First-principles data

Task: estimate the DFT (r2SCAN) result for tetragonal Ba-Ca-La-Co compound BaCa2LaCo (space group #123).
Answer: states at the Fermi level per eV per atom of its element (Ba 5d) 0.74, states at the Fermi level per eV per atom of its element (Ca 3d) 0.27, states at the Fermi level per eV per atom of its element (La 5d) 0.57, states at the Fermi level per eV per atom of its element (La 4f) 0.041 and states at the Fermi level per eV per atom of its element (Co 3d) 0.23

Q: What does DFT (r2SCAN) give for orthorhombic La-Pd-Zn compound La11Pd4Zn9 (space group #65)?
A: The states at the Fermi level per eV per atom of its element (La 5d) is 1.09, the states at the Fermi level per eV per atom of its element (La 4f) is 0.13, the states at the Fermi level per eV per atom of its element (Pd 4d) is 0.092 and the states at the Fermi level per eV per atom of its element (Zn 3d) is 0.012.

Task: estimate the DFT (r2SCAN) result for monoclinic La-Ni-Ga compound La4NiGa (space group #11).
Answer: states at the Fermi level per eV per atom of its element (La 5d) 0.69, states at the Fermi level per eV per atom of its element (La 4f) 0.078, states at the Fermi level per eV per atom of its element (Ni 3d) 0.20, states at the Fermi level per eV per atom of its element (Ga 4s) 0.021 and states at the Fermi level per eV per atom of its element (Ga 4p) 0.50

Q: What does DFT (r2SCAN) give for orthorhombic Ni-Pd-Pt compound Ni14PdPt (space group #38)?
A: The states at the Fermi level per eV per atom of its element (Ni 3d) is 0.84, the states at the Fermi level per eV per atom of its element (Pd 4d) is 0.37 and the states at the Fermi level per eV per atom of its element (Pt 5d) is 0.44.